Computed values

Al(N(CH3)2)(Me-amd) adsorbed on Al-terminated NiAl(100), Me-amd: N,N'-dimethylacetamidinate / r2SCAN+rVV10//rev-vdW-DF2 (remark: the same calculation in rev-vdW-DF2 missed its lab check) / ΔE_form (ref. Al(s), CH4(g), NH3(g), H2(g)): 2.63 eV
interstitial hydrogen near the interface between amorphous HfO2 and the underlying amorphous SiO2, within amorphous HfO2, 1.8 Å off interface 1, attached to 1 O in charge state q = +1, to 2 Hf in charge state q = -1, electron chemical potential at the VBM of a-HfO2, H2 molecules as reference / HISS (remark: one site in one model; its depth differs with its charge; not checked against measurements) / defect formation energy in charge state +1: -3.80 eV
an O vacancy near the interface of amorphous Al2O3 on amorphous SiO2, 3.2 Å into the amorphous Al2O3 from interface 2, at a site bonded to 3 Al, Fermi level at the VBM of amorphous Al2O3, against O2 molecules / HSE06 (remark: one site in one model; not converged with the cell's size; not checked against measurements) / defect formation energy in charge state +1: 3.06 eV
interface-adjacent O interstitial in the Al2SiO5/GaN(0001) heterostructure, 5.4 Å into the GaN from interface 2, the N face, (000-1), of GaN against Al2SiO5, bonded to 4 Ga at charge +2, bonded to 3 Ga at charge -2, Fermi level at the VBM of GaN, against O2 molecules / HISS (remark: one site in one model; includes a wider rearrangement of the stack; the defect moves or rebonds away from this site; not checked against measurements) / defect formation energy in charge state +2: -2.15 eV / defect formation energy in charge state +1: -0.31 eV
atomic H adsorbed on Ni-terminated δ-Ni2Si(100) (axes b < a < c) precovered with 7.6 H per nm², slab cell with a surface area of 1.05 nm² / RPBE//rev-vdW-DF2 (remark: the same calculation in rev-vdW-DF2 missed its lab check on clean surfaces) / E_f [reference species: H2(g)]: -0.04 eV / adsorption energy relative to that on the clean surface (positive = destabilized): 0.15 eV
cyclo-CCHCHCHCHCH adsorbed on Rh(100) / rev-vdW-DF2 (remark: this method missed its lab check) / ΔE_form (ref. CH4(g) and H2(g)): 4.88 eV
HfO2/Ge(001) interface with a nearby oxygen vacancy, 2.4 Å into the amorphous HfO2 from interface 1, the upper (001) face of Ge against HfO2, at a site bonded to 3 Hf, Fermi level at the VBM of Ge, against O2 molecules / r2SCAN (remark: one site in one model; a lower structure may be missing; not checked against measurements) / defect formation energy in charge state +2: 2.89 eV
SiH3* on NiSi2(111) (Si-terminated) with 8.7 Cl per nm² pre-adsorbed, slab cell with a surface area of 1.15 nm² / RPBE//rev-vdW-DF2 (remark: the same calculation in rev-vdW-DF2 missed its lab check on clean surfaces; the surface itself rearranges; the layer rearranges into a higher form than its reference, and a lower one may exist; an adsorbed state may be short-lived) / ΔE_form (ref. SiH4(g) and H2(g)): 1.61 eV / adsorption energy relative to that on the clean surface (positive = destabilized): 1.90 eV
SiH3* on Mo3Si(110) (Si-terminated) with 17.7 Mo per nm² pre-adsorbed, slab cell with a surface area of 1.35 nm² / rev-vdW-DF2 (remark: this method missed its lab check on clean surfaces; an adsorbed state may be short-lived) / ΔE_form (ref. SiH4(g) and H2(g)): -1.20 eV / adsorption energy relative to that on the clean surface (positive = destabilized): -0.03 eV
CH3CH2O adsorbed on Ir(111) precovered with 1.9 (EtCp) per nm², 1.61 nm² cell / optB88-vdW//rev-vdW-DF2 (remark: the same calculation in rev-vdW-DF2 missed its lab check on clean surfaces) / formation energy taking CH4(g), H2O(g) and H2(g) as reference states: 1.40 eV
NH2 on Ru(0001) with 6.9 preadsorbed Cl atoms per nm², slab cell with a surface area of 1.02 nm² / optB88-vdW//rev-vdW-DF2 (remark: the same calculation in rev-vdW-DF2 missed its lab check on clean surfaces) / ΔE_form (ref. NH3(g) and H2(g)): -0.17 eV / adsorption energy relative to that on the clean surface (positive = destabilized): 0.56 eV
CH3CH2CH2CH2 on Al/Ru-terminated RuAl(110) / optB88-vdW//rev-vdW-DF2 (remark: the same calculation in rev-vdW-DF2 missed its lab check) / ΔE_form (ref. CH4(g) and H2(g)): 1.92 eV
CH2N adsorbed on the Al/Cu-terminated (101) surface of θ-CuAl2 / r2SCAN+rVV10//rev-vdW-DF2 (remark: the same calculation in rev-vdW-DF2 missed its lab check) / formation energy taking CH4(g), NH3(g) and H2(g) as reference states: 1.21 eV
CH2N(CH2)CH2CH2N on Co/Si-terminated CoSi2(110) / r2SCAN+rVV10//rev-vdW-DF2 (remark: the same calculation in rev-vdW-DF2 missed its lab check) / formation energy taking CH4(g), NH3(g) and H2(g) as reference states: 3.62 eV
Pt(PF3) on Pt(111) / RPBE//rev-vdW-DF2 (remark: the same calculation in rev-vdW-DF2 missed its lab check) / ΔE_form (ref. Pt(s), HF(g), PH3(g), H2(g)): -1.58 eV
SiHI2 adsorbed on Ru/Si-terminated CsCl-type RuSi(110) precovered with 16.5 Ru per nm², slab cell with a surface area of 0.97 nm² / optB88-vdW//rev-vdW-DF2 (remark: the same calculation in rev-vdW-DF2 missed its lab check on clean surfaces; the program warned about an electronic state; an adsorbed state may be short-lived) / formation energy taking HI(g), SiH4(g) and H2(g) as reference states: -3.18 eV / adsorption energy relative to that on the clean surface (positive = destabilized): 0.27 eV